Calculated properties

Formula & System & Functional & Remark & ⁶⁷Zn quadrupolar coupling constant C_Q [MHz] & Asymmetry parameter of the nuclear quadrupole interaction \\
\hline
a-InGaZnO4 at a low density of 5.24 g/cm³ & Zn atom (bonded to 4 O at 1.93 to 2.08 Å), defect-free, quenched sample 5 & DFT (r2SCAN) & such values missed their lab check; a learned potential made the glass & 20.4 & 0.24 \\